According to r2SCAN, an O atom (bonded to 2 In, 1 Ga and 1 Zn; 3.67 Å from the defect) at interstitial H (charge -1; as a hydroxyl; nearest metals Zn at 2.2 Å, Zn at 2.3 Å, In at 2.5 Å, In at 2.6 Å and In at 2.7 Å) in InGaZnO₄ (amorphous, quench rate = 270 K/ps) (remark: not checked against measurements; a learned potential made the glass; metals trap two of the electrons, and in HSE06 such forms are almost never as stable as charge +1; includes a lasting rearrangement of the glass; without the cell's charged background, about 0.2 eV higher per unit of positive charge; with the core hole its sign may differ) has an initial-state oxygen 1s core-electron binding energy minus its mean value in the film without defects of 0.64 eV and a ΔEB(O 1s, initial state) with respect to the same site in the defect-free cell of 0.01 eV.
According to DD-r2SCAN, tellurium at the oxygen position (Te_O) in monoclinic hafnium(IV) oxide (P2₁/c) (most favourable atomic arrangement for each defect charge) (remark: the supercell may bias an open shell's anisotropy; not checked against measurements) has a lowest of the three principal elastic dipole components, charge -1, Fermi level pinned to the VBM (positive = lattice dilation) of 11.6 eV, an intermediate principal value of the elastic dipole tensor (positive = expansive) for charge state -1, Fermi level at the VBM of 22.2 eV and a largest principal value of the elastic dipole tensor in charge state -1 with the Fermi level at the VBM (positive for lattice expansion) of 41.1 eV.
At the HSE06 level, a complex of a substitutional gold impurity and a fluorine interstitial (Au_Si–Fᵢ) in Si (elemental silicon) (charge -1, spin 1/2, about Cs symmetry, nucleus: F with 1 Si at 1.63 Å, part of the defect, 2.67 Å from the atom with the most spin) (remark: sensitive to the k-mesh) shows an atomic spin population (Voronoi partitioning) of 0.015 electrons, a s-projected spin magnetization within the atom's PAW sphere of 0.001 electrons and a Np↑ − Np↓ in the atom's PAW sphere of 0.003 electrons.
At the HSE06-D3(BJ)//r2SCAN+rVV10 level, the reaction O-H* + Mo(C6H6)2 → O-Mo(C6H6)(C6H6·H)* at a full inhibitor layer of acetic acid (bound by AcOH + OH* → C2H3O2* + H2O; 3.4 per nm²), less one molecule per cell, on amorphous SiO2 with 4.1 OH per nm² (1.45 nm² cell) (remark: not checked against measurements; an unconfirmed saddle; one patch of a glass that a learned potential made; the slab has a lower form) shows an activation barrier from the adsorbed state of 1.86 eV.
According to r2SCAN+rVV10, the TaN/Al₀.₇₅Y₀.₂₅N/TaN stack in short circuit ((0001)-oriented wurtzite film, Ta-terminated (111) electrodes) (thickness: 8 cation planes, alloy ordering: zigzag chains of the minority cation, electrodes: B1 TaN strained to the film, model: abrupt, single-domain, interface: the one P points to) (remark: not checked against measurements; the electrode is strained by up to 7.8%; an electrode reconstructed) has a 2D density of Al(film)···Ta(electrode) close contacts of 24.2 per nm², a shortest Al(film)–Ta(electrode) distance of 3.01 Å, a mean interfacial bond length between film Al and electrode Ta of 3.16 Å, a 2D density of Y(film)···Ta(electrode) close contacts of 8.1 per nm², a shortest Y(film)–Ta(electrode) distance of 3.43 Å and a mean interfacial bond length between film Y and electrode Ta of 3.43 Å.
According to rev-vdW-DF2, the reaction CCCC* → 2 C2* on Si-terminated PtSi(011) (axes b < a < c) (remark: this method missed its lab check) has a forward activation barrier from the adsorbed reactant of 3.10 eV.
According to transition-state theory on r2SCAN+rVV10, tetrakis(dimethylamido)hafnium adsorbed on a full inhibitor layer of ethanol (bound by EtOH → C2H5O* + ½ H2; 5.7 per nm²) on clean Ru(0001) surface (in-plane cell area 1.57 nm², pressure of the gas 10 Pa) (remark: not checked against measurements; with estimated vibrations) has a common logarithm of the fraction of sites occupied by the intact molecule at equilibrium at 250 °C, disregarding reactions of -9.6.
At the r2SCAN level, one additional K atom in an H-free amorphous SiOC network with 9% C (total charge +1, EF halfway between the band edges, sample mean over cells with the metal at each cell's lowest-energy site) (remark: not checked against measurements; the glass is a bond-switching model) shows a solution energy with bulk potassium as the reference state of -2.38 eV and an insertion energy relative to an isolated K atom of -3.22 eV.
According to harmonic transition-state theory on rev-vdW-DF2, the surface reaction Mo(C₂H₅)F₄_ads → Mo(C₂H₄)F₄_ads + H_ads on single-crystal Mo(110) (remark: this method missed its lab check on barriers) has a log10 kf(200 °C) in s⁻¹ of 8.9, a log10 kf(300 °C) in s⁻¹ of 9.6, a log10 kf(400 °C) in s⁻¹ of 10.1 and a common logarithm of the rate constant of the back reaction in s⁻¹ per site, at 300 °C and unit coverages of 2.0.
According to HSE06 on r2SCAN geometries, Ge-site Al impurity at the 30-degree Shockley partial dislocation in cubic Ge (germanium) (Fd3̄m) (Burgers vector 1/6⟨112⟩, line along ⟨110⟩, glide plane (111), core structure: glide set, with its core atoms paired along the line, one defect per 16.1 Å of line) (remark: the same calculation in r2SCAN missed its lab check in Si; an electronic state is unsure) has a segregation energy to the dislocation with EF at VBM + 0.11 eV, sign chosen so that positive means attraction of 0.24 eV and a segregation energy to the dislocation with EF at VBM + 0.61 eV, sign chosen so that positive means attraction of 0.24 eV.
At the HSE06 level, titanium at the silicon position (Ti_Si) in β-trisilicon tetranitride (charge -2, spin 1, about Cs symmetry, nucleus: Si with 4 N at 1.67 to 1.76 Å, 3.32 Å from the atom with the most spin, mean of 2 alike) (remark: the isotropic part lacks core polarization) shows a weakest principal silicon-29 hyperfine coupling of -14.0 MHz, an intermediate-magnitude principal value of the ²⁹Si hyperfine tensor of -14.2 MHz and a largest-magnitude principal value of the ²⁹Si hyperfine tensor of -15.8 MHz.
According to CCSD(T)//ωB97X-D3(BJ), electron-impact cracking of Si(SiH₃)Cl gas to SiCl⁺ + SiH₃ + 2e⁻ (remark: not checked against measurements) has a thermochemical threshold at 0 K of 9.72 eV.